formula & functional & energy relative to the composition-weighted average of GaSb and GaAs in their F$\bar{4}$3m forms [meV per atom] \\
\hline
CuAu-I-type Ga$_2$SbAs & DFT-LDA & 28.42 \\